single gas-phase pair of neutral Ba and Au atoms, lowest-energy electronic solution found
functional: scalar-relativistic r2SCAN
energy separation of the two lowest-lying electronic configurations found at an internuclear distance of 0.4 Å: 0.25 eV
energy separation of the two lowest-lying electronic configurations found at an internuclear distance of 0.45 Å: 0.10 eV
energy separation of the two lowest-lying electronic configurations found at an internuclear distance of 0.6 Å: 0.61 eV
energy separation of the two lowest-lying electronic configurations found at an internuclear distance of 0.7 Å: 0.26 eV
energy separation of the two lowest-lying electronic configurations found at an internuclear distance of 0.8 Å: 0.17 eV
energy separation of the two lowest-lying electronic configurations found at an internuclear distance of 0.9 Å: 0.15 eV